Relaxed structures from a DFT study of these cases:
- a 2-atom Mg cluster on Mo(110)
- a single Mg adatom on Mo(110)
- a 3-atom Mg cluster on Mo(110)
- a 4-atom Mg cluster on Mo(110)
- a 5-atom Mg cluster on Mo(110)
- a 6-atom Mg cluster on Mo(110)

They can include metastable forms and reference structures, such as a clean host or a free molecule. Learned potentials proposed many of the starting structures, and made any amorphous part.

A slab (Mg5Mo96), relaxed in RPBE with the first 48 atoms held:
101
Lattice="10.9981 -7.7769 0 7.3321 10.3691 0 0 0 25.4533" pbc="T T F"
Mo 7.332 -5.185 2.02
Mo 10.081 -5.185 2.02
Mo 3.667 -2.592 2.02
Mo 6.416 -2.592 2.02
Mo 9.165 -2.592 2.02
Mo 11.915 -2.592 2.02
Mo 0 0 2.02
Mo 2.749 0 2.02
Mo 5.499 0 2.02
Mo 8.248 0 2.02
Mo 10.998 0 2.02
Mo 13.748 0 2.02
Mo 1.833 2.592 2.02
Mo 4.583 2.592 2.02
Mo 7.332 2.592 2.02
Mo 10.081 2.592 2.02
Mo 12.832 2.592 2.02
Mo 15.581 2.592 2.02
Mo 3.667 5.185 2.02
Mo 6.416 5.185 2.02
Mo 9.165 5.185 2.02
Mo 11.915 5.185 2.02
Mo 5.499 7.777 2.02
Mo 8.248 7.777 2.02
Mo 9.165 -6.481 4.265
Mo 5.499 -3.889 4.265
Mo 8.248 -3.889 4.265
Mo 10.998 -3.889 4.265
Mo 1.833 -1.296 4.265
Mo 4.583 -1.296 4.265
Mo 7.332 -1.296 4.265
Mo 10.081 -1.296 4.265
Mo 12.832 -1.296 4.265
Mo 0.916 1.296 4.265
Mo 3.667 1.296 4.265
Mo 6.416 1.296 4.265
Mo 9.165 1.296 4.265
Mo 11.915 1.296 4.265
Mo 14.664 1.296 4.265
Mo 2.749 3.889 4.265
Mo 5.499 3.889 4.265
Mo 8.248 3.889 4.265
Mo 10.998 3.889 4.265
Mo 13.748 3.889 4.265
Mo 4.583 6.48 4.265
Mo 7.332 6.48 4.265
Mo 10.081 6.48 4.265
Mo 6.416 9.073 4.265
Mo 10.081 -5.184 6.52
Mo 12.831 -5.182 6.518
Mo 3.673 -2.583 6.492
Mo 6.422 -2.597 6.52
Mo 9.167 -2.592 6.518
Mo 11.919 -2.586 6.521
Mo 2.743 0.005 6.52
Mo 5.492 -0.01 6.493
Mo 8.257 -0.009 6.503
Mo 10.995 0.001 6.522
Mo 13.748 0 6.532
Mo 4.571 2.597 6.502
Mo 7.334 2.595 6.502
Mo 10.079 2.594 6.527
Mo 12.829 2.595 6.522
Mo 15.576 2.587 6.521
Mo 18.328 2.592 6.518
Mo 3.668 5.182 6.522
Mo 6.418 5.183 6.527
Mo 9.163 5.182 6.501
Mo 11.926 5.18 6.502
Mo 14.665 5.182 6.518
Mo 5.502 7.776 6.522
Mo 8.241 7.786 6.502
Mo 4.582 -1.296 8.639
Mo 6.376 1.24 8.588
Mo 10.121 6.537 8.588
Mo 5.517 -3.9 8.678
Mo 8.243 -3.885 8.672
Mo 11.001 -3.884 8.658
Mo 13.749 -3.882 8.676
Mo 1.816 -1.283 8.678
Mo 7.348 -1.31 8.679
Mo 10.087 -1.292 8.676
Mo 12.84 -1.284 8.672
Mo 0.921 1.293 8.672
Mo 3.647 1.307 8.679
Mo 9.128 1.27 8.729
Mo 11.891 1.313 8.714
Mo 14.656 1.284 8.672
Mo 17.408 1.292 8.676
Mo 5.487 3.845 8.729
Mo 8.248 3.888 8.721
Mo 11.01 3.932 8.729
Mo 13.746 3.882 8.676
Mo 16.494 3.884 8.658
Mo 4.607 6.463 8.714
Mo 7.369 6.507 8.729
Mg 7.121 2.295 11.022
Mg 9.376 5.484 11.022
Mg 10.295 2.442 11.101
Mg 6.201 5.336 11.1
Mg 8.251 3.887 13.292

A slab (Mg5Mo96), relaxed in PBEsol with the first 48 atoms held:
101
Lattice="10.8412 -7.6659 0 7.2275 10.2212 0 0 0 25.0901" pbc="T T F"
Mo 7.227 -5.111 1.991
Mo 9.938 -5.111 1.991
Mo 3.614 -2.555 1.991
Mo 6.324 -2.555 1.991
Mo 9.034 -2.555 1.991
Mo 11.745 -2.555 1.991
Mo 0 0 1.991
Mo 2.71 0 1.991
Mo 5.42 0 1.991
Mo 8.13 0 1.991
Mo 10.841 0 1.991
Mo 13.552 0 1.991
Mo 1.807 2.555 1.991
Mo 4.517 2.555 1.991
Mo 7.227 2.555 1.991
Mo 9.937 2.555 1.991
Mo 12.649 2.555 1.991
Mo 15.359 2.555 1.991
Mo 3.614 5.111 1.991
Mo 6.324 5.111 1.991
Mo 9.035 5.111 1.991
Mo 11.745 5.111 1.991
Mo 5.42 7.666 1.991
Mo 8.13 7.666 1.991
Mo 9.034 -6.388 4.205
Mo 5.42 -3.833 4.205
Mo 8.13 -3.833 4.205
Mo 10.841 -3.833 4.205
Mo 1.807 -1.277 4.205
Mo 4.517 -1.277 4.205
Mo 7.227 -1.278 4.205
Mo 9.938 -1.278 4.205
Mo 12.649 -1.277 4.205
Mo 0.903 1.277 4.205
Mo 3.614 1.277 4.205
Mo 6.324 1.277 4.205
Mo 9.034 1.277 4.205
Mo 11.745 1.277 4.205
Mo 14.455 1.277 4.205
Mo 2.71 3.833 4.205
Mo 5.42 3.833 4.205
Mo 8.13 3.833 4.205
Mo 10.841 3.833 4.205
Mo 13.552 3.833 4.205
Mo 4.517 6.388 4.205
Mo 7.227 6.388 4.205
Mo 9.938 6.388 4.205
Mo 6.324 8.944 4.205
Mo 9.938 -5.111 6.423
Mo 12.648 -5.108 6.421
Mo 6.33 -2.56 6.423
Mo 9.037 -2.554 6.421
Mo 3.62 -2.546 6.396
Mo 11.748 -2.55 6.423
Mo 2.704 0.005 6.423
Mo 5.414 -0.009 6.396
Mo 8.14 -0.008 6.407
Mo 10.84 0.001 6.425
Mo 13.552 0 6.431
Mo 4.507 2.561 6.407
Mo 7.23 2.559 6.405
Mo 9.935 2.557 6.431
Mo 12.647 2.556 6.425
Mo 15.355 2.55 6.423
Mo 18.066 2.554 6.421
Mo 3.615 5.11 6.425
Mo 6.327 5.109 6.431
Mo 9.032 5.107 6.405
Mo 11.755 5.105 6.407
Mo 14.455 5.108 6.421
Mo 5.422 7.665 6.425
Mo 8.122 7.674 6.407
Mo 8.125 -3.829 8.549
Mo 10.844 -3.829 8.534
Mo 4.517 -1.278 8.518
Mo 12.655 -1.268 8.55
Mo 6.282 1.218 8.463
Mo 0.909 1.274 8.549
Mo 14.449 1.268 8.55
Mo 16.259 3.829 8.534
Mo 9.98 6.448 8.464
Mo 5.441 -3.844 8.556
Mo 13.553 -3.825 8.556
Mo 1.789 -1.262 8.556
Mo 7.245 -1.293 8.556
Mo 9.945 -1.274 8.555
Mo 9.001 1.249 8.599
Mo 3.594 1.289 8.556
Mo 11.727 1.29 8.586
Mo 17.158 1.274 8.556
Mo 5.405 3.792 8.599
Mo 8.131 3.833 8.596
Mo 13.55 3.825 8.556
Mo 10.857 3.874 8.599
Mo 4.534 6.376 8.586
Mo 7.261 6.417 8.599
Mg 7.016 2.254 10.846
Mg 9.248 5.41 10.846
Mg 10.152 2.404 10.923
Mg 6.111 5.261 10.923
Mg 8.132 3.832 13.067

A slab (Mg6Mo96), relaxed in r2SCAN+rVV10 with the first 48 atoms held:
102
Lattice="10.8887 -7.6995 0 7.2591 10.266 0 0 0 25.2" pbc="T T F"
Mo 7.259 -5.133 2
Mo 9.981 -5.133 2
Mo 3.63 -2.566 2
Mo 6.352 -2.566 2
Mo 9.074 -2.566 2
Mo 11.796 -2.566 2
Mo 0 0 2
Mo 2.722 0 2
Mo 5.444 0 2
Mo 8.166 0 2
Mo 10.889 0 2
Mo 13.611 0 2
Mo 1.815 2.566 2
Mo 4.537 2.566 2
Mo 7.259 2.566 2
Mo 9.981 2.566 2
Mo 12.704 2.566 2
Mo 15.426 2.566 2
Mo 3.63 5.133 2
Mo 6.352 5.133 2
Mo 9.074 5.133 2
Mo 11.796 5.133 2
Mo 5.444 7.7 2
Mo 8.166 7.7 2
Mo 9.074 -6.416 4.223
Mo 5.444 -3.85 4.223
Mo 8.166 -3.85 4.223
Mo 10.889 -3.85 4.223
Mo 1.815 -1.283 4.223
Mo 4.537 -1.283 4.223
Mo 7.259 -1.283 4.223
Mo 9.981 -1.283 4.223
Mo 12.704 -1.283 4.223
Mo 0.907 1.283 4.223
Mo 3.63 1.283 4.223
Mo 6.352 1.283 4.223
Mo 9.074 1.283 4.223
Mo 11.796 1.283 4.223
Mo 14.518 1.283 4.223
Mo 2.722 3.85 4.223
Mo 5.444 3.85 4.223
Mo 8.166 3.85 4.223
Mo 10.889 3.85 4.223
Mo 13.611 3.85 4.223
Mo 4.537 6.416 4.223
Mo 7.259 6.416 4.223
Mo 9.981 6.416 4.223
Mo 6.352 8.983 4.223
Mo 7.256 -5.128 6.441
Mo 9.986 -5.141 6.429
Mo 6.343 -2.558 6.449
Mo 9.07 -2.559 6.429
Mo 11.799 -2.571 6.441
Mo 10.888 0.006 6.442
Mo 1.823 2.558 6.449
Mo 9.977 2.576 6.448
Mo 15.426 2.56 6.441
Mo 3.635 5.128 6.45
Mo 6.355 5.13 6.45
Mo 9.07 5.136 6.45
Mo 11.79 5.138 6.45
Mo 5.448 7.69 6.448
Mo 0.003 -0.002 6.456
Mo 2.721 -0.003 6.452
Mo 5.445 0.003 6.452
Mo 8.164 0.002 6.456
Mo 13.606 -0.002 6.451
Mo 4.54 2.566 6.453
Mo 7.258 2.571 6.451
Mo 12.708 2.569 6.451
Mo 8.168 7.695 6.451
Mo 10.886 7.7 6.453
Mo 9.097 -6.37 8.614
Mo 10.868 -3.908 8.559
Mo 5.434 -3.832 8.62
Mo 8.187 -3.792 8.559
Mo 1.813 -1.282 8.596
Mo 4.538 -1.278 8.594
Mo 7.237 -1.264 8.616
Mo 9.959 -1.329 8.614
Mo 12.685 -1.307 8.63
Mo 0.93 1.264 8.617
Mo 3.629 1.278 8.594
Mo 6.354 1.282 8.596
Mo 9.056 1.291 8.607
Mo 11.798 1.3 8.617
Mo 14.517 1.266 8.617
Mo 2.733 3.832 8.62
Mo 5.436 3.845 8.594
Mo 8.173 3.847 8.594
Mo 10.867 3.867 8.595
Mo 13.629 3.874 8.629
Mo 4.559 6.398 8.595
Mo 7.253 6.419 8.594
Mo 9.989 6.421 8.594
Mo 6.37 8.975 8.607
Mg 7.241 -4.985 10.878
Mg 11.814 -2.715 10.878
Mg 10.661 0.161 10.915
Mg 15.654 2.406 10.915
Mg 13.739 -0.132 10.966
Mg 12.575 2.698 10.966

A slab (Mg6Mo96), relaxed in r2SCAN+rVV10 with the first 48 atoms held:
102
Lattice="10.8887 -7.6995 0 7.2591 10.266 0 0 0 25.2" pbc="T T F"
Mo 7.259 -5.133 2
Mo 9.981 -5.133 2
Mo 3.63 -2.566 2
Mo 6.352 -2.566 2
Mo 9.074 -2.566 2
Mo 11.796 -2.566 2
Mo 0 0 2
Mo 2.722 0 2
Mo 5.444 0 2
Mo 8.166 0 2
Mo 10.889 0 2
Mo 13.611 0 2
Mo 1.815 2.566 2
Mo 4.537 2.566 2
Mo 7.259 2.566 2
Mo 9.981 2.566 2
Mo 12.704 2.566 2
Mo 15.426 2.566 2
Mo 3.63 5.133 2
Mo 6.352 5.133 2
Mo 9.074 5.133 2
Mo 11.796 5.133 2
Mo 5.444 7.7 2
Mo 8.166 7.7 2
Mo 9.074 -6.416 4.223
Mo 5.444 -3.85 4.223
Mo 8.166 -3.85 4.223
Mo 10.889 -3.85 4.223
Mo 1.815 -1.283 4.223
Mo 4.537 -1.283 4.223
Mo 7.259 -1.283 4.223
Mo 9.981 -1.283 4.223
Mo 12.704 -1.283 4.223
Mo 0.907 1.283 4.223
Mo 3.63 1.283 4.223
Mo 6.352 1.283 4.223
Mo 9.074 1.283 4.223
Mo 11.796 1.283 4.223
Mo 14.518 1.283 4.223
Mo 2.722 3.85 4.223
Mo 5.444 3.85 4.223
Mo 8.166 3.85 4.223
Mo 10.889 3.85 4.223
Mo 13.611 3.85 4.223
Mo 4.537 6.416 4.223
Mo 7.259 6.416 4.223
Mo 9.981 6.416 4.223
Mo 6.352 8.983 4.223
Mo 9.988 -5.136 6.432
Mo 6.347 -2.568 6.45
Mo 9.071 -2.561 6.442
Mo 0.008 -0.007 6.447
Mo 10.888 0 6.436
Mo 13.62 -0.008 6.438
Mo 1.82 2.568 6.447
Mo 9.974 2.579 6.435
Mo 12.708 2.577 6.428
Mo 15.425 2.555 6.439
Mo 14.512 5.128 6.436
Mo 3.631 -2.564 6.456
Mo 11.786 -2.566 6.466
Mo 14.514 -2.567 6.463
Mo 2.726 0.003 6.452
Mo 5.442 -0.001 6.453
Mo 8.167 0 6.457
Mo 4.536 2.566 6.459
Mo 7.26 2.571 6.452
Mo 6.347 5.129 6.456
Mo 9.073 5.134 6.452
Mo 11.793 5.139 6.455
Mo 5.444 7.694 6.45
Mo 8.168 7.7 6.452
Mo 11.841 1.342 8.51
Mo 8.13 -3.938 8.559
Mo 10.868 -3.86 8.64
Mo 5.429 -3.836 8.608
Mo 13.603 -3.835 8.626
Mo 1.821 -1.283 8.585
Mo 4.54 -1.272 8.601
Mo 7.24 -1.315 8.646
Mo 9.983 -1.267 8.643
Mo 0.913 1.27 8.611
Mo 3.629 1.292 8.597
Mo 6.366 1.281 8.621
Mo 9.107 1.329 8.633
Mo 14.536 1.267 8.592
Mo 5.437 3.846 8.595
Mo 16.321 3.793 8.57
Mo 8.159 3.85 8.598
Mo 10.871 3.864 8.603
Mo 13.605 3.85 8.579
Mo 4.535 6.408 8.608
Mo 7.254 6.416 8.582
Mo 9.99 6.411 8.594
Mo 6.36 8.981 8.607
Mo 12.721 -1.243 8.654
Mg 10.11 -5.362 10.907
Mg 8.7 -2.659 10.91
Mg 11.044 0.309 10.897
Mg 11.909 -2.66 10.991
Mg 7.924 0.248 10.974
Mg 9.977 -1.301 13.148

A slab (Mg6Mo96), relaxed in r2SCAN+rVV10 with the first 48 atoms held:
102
Lattice="10.8887 -7.6995 0 7.2591 10.266 0 0 0 25.2" pbc="T T F"
Mo 7.259 -5.133 2
Mo 9.981 -5.133 2
Mo 3.63 -2.566 2
Mo 6.352 -2.566 2
Mo 9.074 -2.566 2
Mo 11.796 -2.566 2
Mo 0 0 2
Mo 2.722 0 2
Mo 5.444 0 2
Mo 8.166 0 2
Mo 10.889 0 2
Mo 13.611 0 2
Mo 1.815 2.566 2
Mo 4.537 2.566 2
Mo 7.259 2.566 2
Mo 9.981 2.566 2
Mo 12.704 2.566 2
Mo 15.426 2.566 2
Mo 3.63 5.133 2
Mo 6.352 5.133 2
Mo 9.074 5.133 2
Mo 11.796 5.133 2
Mo 5.444 7.7 2
Mo 8.166 7.7 2
Mo 9.074 -6.416 4.223
Mo 5.444 -3.85 4.223
Mo 8.166 -3.85 4.223
Mo 10.889 -3.85 4.223
Mo 1.815 -1.283 4.223
Mo 4.537 -1.283 4.223
Mo 7.259 -1.283 4.223
Mo 9.981 -1.283 4.223
Mo 12.704 -1.283 4.223
Mo 0.907 1.283 4.223
Mo 3.63 1.283 4.223
Mo 6.352 1.283 4.223
Mo 9.074 1.283 4.223
Mo 11.796 1.283 4.223
Mo 14.518 1.283 4.223
Mo 2.722 3.85 4.223
Mo 5.444 3.85 4.223
Mo 8.166 3.85 4.223
Mo 10.889 3.85 4.223
Mo 13.611 3.85 4.223
Mo 4.537 6.416 4.223
Mo 7.259 6.416 4.223
Mo 9.981 6.416 4.223
Mo 6.352 8.983 4.223
Mo 7.255 -5.13 6.44
Mo 9.979 -5.132 6.44
Mo 3.635 -2.571 6.446
Mo 11.794 -2.559 6.447
Mo 2.728 -0.003 6.447
Mo 13.604 -0.001 6.447
Mo 1.813 2.564 6.442
Mo 15.424 2.568 6.44
Mo 3.63 5.133 6.428
Mo 11.793 5.136 6.45
Mo 5.446 7.701 6.442
Mo 8.171 7.696 6.448
Mo 10.885 -7.697 6.453
Mo 6.349 -2.565 6.451
Mo 9.076 -2.564 6.456
Mo 5.445 -0.002 6.456
Mo 8.165 -0.003 6.455
Mo 10.889 0 6.456
Mo 4.542 2.563 6.452
Mo 7.259 2.567 6.451
Mo 9.983 2.569 6.455
Mo 12.7 2.563 6.455
Mo 6.357 5.13 6.453
Mo 9.075 5.134 6.456
Mo 5.451 -3.855 8.596
Mo 8.156 -3.831 8.598
Mo 10.922 -3.801 8.624
Mo 1.849 -1.307 8.577
Mo 4.536 -1.281 8.596
Mo 7.261 -1.282 8.595
Mo 9.969 -1.274 8.611
Mo 12.697 -1.279 8.605
Mo 14.483 1.235 8.622
Mo 0.914 1.291 8.63
Mo 3.636 1.276 8.626
Mo 6.349 1.286 8.591
Mo 9.076 1.282 8.592
Mo 11.782 1.292 8.611
Mo 5.462 3.837 8.621
Mo 10.886 3.847 8.595
Mo 16.336 3.846 8.608
Mo 2.76 3.887 8.568
Mo 8.162 3.851 8.591
Mo 13.584 3.855 8.593
Mo 4.517 6.369 8.57
Mo 7.266 6.415 8.627
Mo 9.979 6.417 8.596
Mo 6.348 8.976 8.631
Mg 9.728 -4.94 10.933
Mg 0.309 -0.214 10.934
Mg 1.917 2.597 10.901
Mg 15.114 2.751 10.928
Mg 5.435 7.618 10.908
Mg 16.987 3.295 13.272

A slab (Mg6Mo96), relaxed in RPBE with the first 48 atoms held:
102
Lattice="10.9981 -7.7769 0 7.3321 10.3691 0 0 0 25.4533" pbc="T T F"
Mo 7.332 -5.185 2.02
Mo 10.081 -5.185 2.02
Mo 3.667 -2.592 2.02
Mo 6.416 -2.592 2.02
Mo 9.165 -2.592 2.02
Mo 11.915 -2.592 2.02
Mo 0 0 2.02
Mo 2.749 0 2.02
Mo 5.499 0 2.02
Mo 8.248 0 2.02
Mo 10.998 0 2.02
Mo 13.748 0 2.02
Mo 1.833 2.592 2.02
Mo 4.583 2.592 2.02
Mo 7.332 2.592 2.02
Mo 10.081 2.592 2.02
Mo 12.832 2.592 2.02
Mo 15.581 2.592 2.02
Mo 3.667 5.185 2.02
Mo 6.416 5.185 2.02
Mo 9.165 5.185 2.02
Mo 11.915 5.185 2.02
Mo 5.499 7.777 2.02
Mo 8.248 7.777 2.02
Mo 9.165 -6.481 4.265
Mo 5.499 -3.889 4.265
Mo 8.248 -3.889 4.265
Mo 10.998 -3.889 4.265
Mo 1.833 -1.296 4.265
Mo 4.583 -1.296 4.265
Mo 7.332 -1.296 4.265
Mo 10.081 -1.296 4.265
Mo 12.832 -1.296 4.265
Mo 0.916 1.296 4.265
Mo 3.667 1.296 4.265
Mo 6.416 1.296 4.265
Mo 9.165 1.296 4.265
Mo 11.915 1.296 4.265
Mo 14.664 1.296 4.265
Mo 2.749 3.889 4.265
Mo 5.499 3.889 4.265
Mo 8.248 3.889 4.265
Mo 10.998 3.889 4.265
Mo 13.748 3.889 4.265
Mo 4.583 6.48 4.265
Mo 7.332 6.48 4.265
Mo 10.081 6.48 4.265
Mo 6.416 9.073 4.265
Mo 7.331 -5.18 6.505
Mo 10.085 -5.192 6.493
Mo 6.409 -2.584 6.515
Mo 9.162 -2.585 6.492
Mo 11.916 -2.597 6.505
Mo 0.001 0 6.524
Mo 2.749 -0.004 6.518
Mo 5.5 0.004 6.518
Mo 8.247 0 6.524
Mo 10.998 0.005 6.506
Mo 13.742 -0.001 6.514
Mo 1.84 2.584 6.515
Mo 4.584 2.594 6.52
Mo 7.332 2.595 6.518
Mo 10.079 2.601 6.515
Mo 12.837 2.594 6.514
Mo 15.581 2.587 6.506
Mo 3.671 5.181 6.517
Mo 6.418 5.182 6.516
Mo 9.162 5.187 6.515
Mo 11.91 5.189 6.517
Mo 5.502 7.768 6.515
Mo 8.248 7.774 6.518
Mo 10.996 7.776 6.52
Mo 10.979 -3.94 8.642
Mo 8.268 -3.837 8.642
Mo 9.182 -6.439 8.696
Mo 5.493 -3.873 8.702
Mo 1.831 -1.295 8.673
Mo 4.585 -1.292 8.672
Mo 7.312 -1.28 8.691
Mo 10.064 -1.338 8.696
Mo 12.814 -1.316 8.706
Mo 0.936 1.28 8.691
Mo 3.664 1.291 8.672
Mo 6.418 1.295 8.673
Mo 9.149 1.301 8.691
Mo 11.917 1.314 8.698
Mo 14.661 1.278 8.698
Mo 2.756 3.872 8.702
Mo 5.489 3.884 8.672
Mo 8.256 3.884 8.671
Mo 10.978 3.905 8.678
Mo 13.765 3.908 8.706
Mo 4.602 6.465 8.678
Mo 7.325 6.486 8.671
Mo 10.092 6.485 8.672
Mo 6.431 9.068 8.691
Mg 7.314 -5.051 11.002
Mg 11.933 -2.727 11.002
Mg 10.757 0.179 11.042
Mg 15.823 2.413 11.042
Mg 13.888 -0.14 11.088
Mg 12.691 2.732 11.088

A slab (Mg6Mo96), relaxed in PBEsol with the first 48 atoms held:
102
Lattice="10.8412 -7.6659 0 7.2275 10.2212 0 0 0 25.0901" pbc="T T F"
Mo 7.227 -5.111 1.991
Mo 9.938 -5.111 1.991
Mo 3.614 -2.555 1.991
Mo 6.324 -2.555 1.991
Mo 9.034 -2.555 1.991
Mo 11.745 -2.555 1.991
Mo 0 0 1.991
Mo 2.71 0 1.991
Mo 5.42 0 1.991
Mo 8.13 0 1.991
Mo 10.841 0 1.991
Mo 13.552 0 1.991
Mo 1.807 2.555 1.991
Mo 4.517 2.555 1.991
Mo 7.227 2.555 1.991
Mo 9.937 2.555 1.991
Mo 12.649 2.555 1.991
Mo 15.359 2.555 1.991
Mo 3.614 5.111 1.991
Mo 6.324 5.111 1.991
Mo 9.035 5.111 1.991
Mo 11.745 5.111 1.991
Mo 5.42 7.666 1.991
Mo 8.13 7.666 1.991
Mo 9.034 -6.388 4.205
Mo 5.42 -3.833 4.205
Mo 8.13 -3.833 4.205
Mo 10.841 -3.833 4.205
Mo 1.807 -1.277 4.205
Mo 4.517 -1.277 4.205
Mo 7.227 -1.278 4.205
Mo 9.938 -1.278 4.205
Mo 12.649 -1.277 4.205
Mo 0.903 1.277 4.205
Mo 3.614 1.277 4.205
Mo 6.324 1.277 4.205
Mo 9.034 1.277 4.205
Mo 11.745 1.277 4.205
Mo 14.455 1.277 4.205
Mo 2.71 3.833 4.205
Mo 5.42 3.833 4.205
Mo 8.13 3.833 4.205
Mo 10.841 3.833 4.205
Mo 13.552 3.833 4.205
Mo 4.517 6.388 4.205
Mo 7.227 6.388 4.205
Mo 9.938 6.388 4.205
Mo 6.324 8.944 4.205
Mo 7.225 -5.106 6.409
Mo 9.941 -5.118 6.396
Mo 11.747 -2.56 6.409
Mo 6.317 -2.546 6.418
Mo 9.031 -2.548 6.396
Mo 0.002 -0.001 6.427
Mo 2.71 -0.004 6.42
Mo 5.421 0.004 6.42
Mo 8.129 0.001 6.427
Mo 10.841 0.006 6.41
Mo 13.547 -0.002 6.418
Mo 1.814 2.546 6.418
Mo 15.359 2.55 6.41
Mo 4.519 2.556 6.422
Mo 7.227 2.559 6.42
Mo 9.935 2.565 6.419
Mo 12.653 2.557 6.418
Mo 3.619 5.106 6.421
Mo 6.327 5.108 6.419
Mo 9.031 5.114 6.418
Mo 11.739 5.115 6.421
Mo 5.424 7.657 6.419
Mo 8.132 7.663 6.421
Mo 10.839 7.665 6.422
Mo 10.823 -3.888 8.516
Mo 8.149 -3.778 8.516
Mo 4.519 -1.273 8.548
Mo 3.612 1.273 8.548
Mo 6.326 1.277 8.55
Mo 5.412 3.829 8.549
Mo 8.136 3.83 8.549
Mo 7.222 6.391 8.549
Mo 9.946 6.392 8.549
Mo 9.054 -6.346 8.567
Mo 5.412 -3.816 8.576
Mo 1.805 -1.277 8.55
Mo 7.207 -1.26 8.57
Mo 9.918 -1.32 8.567
Mo 12.631 -1.299 8.579
Mo 0.924 1.26 8.57
Mo 9.017 1.285 8.565
Mo 11.746 1.294 8.57
Mo 14.454 1.262 8.57
Mo 2.719 3.816 8.576
Mo 10.821 3.85 8.557
Mo 13.569 3.854 8.579
Mo 4.538 6.371 8.557
Mo 6.341 8.936 8.565
Mg 7.207 -4.96 10.829
Mg 11.765 -2.706 10.829
Mg 13.693 -0.141 10.91
Mg 10.593 0.171 10.866
Mg 15.607 2.385 10.866
Mg 12.507 2.696 10.91

A slab (Mg6Mo96), relaxed in RPBE with the first 48 atoms held:
102
Lattice="10.9981 -7.7769 0 7.3321 10.3691 0 0 0 25.4533" pbc="T T F"
Mo 7.332 -5.185 2.02
Mo 10.081 -5.185 2.02
Mo 3.667 -2.592 2.02
Mo 6.416 -2.592 2.02
Mo 9.165 -2.592 2.02
Mo 11.915 -2.592 2.02
Mo 0 0 2.02
Mo 2.749 0 2.02
Mo 5.499 0 2.02
Mo 8.248 0 2.02
Mo 10.998 0 2.02
Mo 13.748 0 2.02
Mo 1.833 2.592 2.02
Mo 4.583 2.592 2.02
Mo 7.332 2.592 2.02
Mo 10.081 2.592 2.02
Mo 12.832 2.592 2.02
Mo 15.581 2.592 2.02
Mo 3.667 5.185 2.02
Mo 6.416 5.185 2.02
Mo 9.165 5.185 2.02
Mo 11.915 5.185 2.02
Mo 5.499 7.777 2.02
Mo 8.248 7.777 2.02
Mo 9.165 -6.481 4.265
Mo 5.499 -3.889 4.265
Mo 8.248 -3.889 4.265
Mo 10.998 -3.889 4.265
Mo 1.833 -1.296 4.265
Mo 4.583 -1.296 4.265
Mo 7.332 -1.296 4.265
Mo 10.081 -1.296 4.265
Mo 12.832 -1.296 4.265
Mo 0.916 1.296 4.265
Mo 3.667 1.296 4.265
Mo 6.416 1.296 4.265
Mo 9.165 1.296 4.265
Mo 11.915 1.296 4.265
Mo 14.664 1.296 4.265
Mo 2.749 3.889 4.265
Mo 5.499 3.889 4.265
Mo 8.248 3.889 4.265
Mo 10.998 3.889 4.265
Mo 13.748 3.889 4.265
Mo 4.583 6.48 4.265
Mo 7.332 6.48 4.265
Mo 10.081 6.48 4.265
Mo 6.416 9.073 4.265
Mo 10.993 -7.773 6.516
Mo 7.329 -5.182 6.508
Mo 10.08 -5.183 6.504
Mo 3.671 -2.596 6.512
Mo 6.413 -2.592 6.516
Mo 9.168 -2.59 6.522
Mo 11.913 -2.585 6.513
Mo 2.754 -0.002 6.513
Mo 5.497 -0.001 6.521
Mo 8.247 -0.004 6.52
Mo 10.998 0 6.521
Mo 13.741 -0.001 6.513
Mo 1.832 2.59 6.506
Mo 4.588 2.589 6.518
Mo 7.332 2.593 6.514
Mo 10.084 2.595 6.52
Mo 12.829 2.588 6.521
Mo 15.579 2.594 6.504
Mo 3.667 5.184 6.491
Mo 6.421 5.181 6.518
Mo 9.165 5.187 6.521
Mo 11.913 5.187 6.515
Mo 5.5 7.778 6.506
Mo 8.252 7.773 6.513
Mo 2.783 3.921 8.647
Mo 4.565 6.439 8.649
Mo 5.508 -3.895 8.674
Mo 8.241 -3.869 8.682
Mo 11.029 -3.847 8.706
Mo 1.865 -1.318 8.659
Mo 4.581 -1.293 8.673
Mo 7.335 -1.295 8.672
Mo 10.071 -1.288 8.687
Mo 12.826 -1.293 8.68
Mo 0.92 1.301 8.71
Mo 3.671 1.292 8.707
Mo 6.413 1.299 8.668
Mo 9.168 1.294 8.669
Mo 11.902 1.304 8.686
Mo 14.634 1.253 8.703
Mo 5.514 3.877 8.694
Mo 8.245 3.89 8.668
Mo 10.996 3.885 8.672
Mo 13.721 3.891 8.676
Mo 16.498 3.886 8.688
Mo 7.336 6.479 8.708
Mo 10.078 6.482 8.673
Mo 6.413 9.071 8.711
Mg 1.934 2.614 11.019
Mg 5.498 7.701 11.025
Mg 9.81 -4.984 11.057
Mg 0.33 -0.229 11.062
Mg 15.252 2.792 11.052
Mg 17.155 3.324 13.449
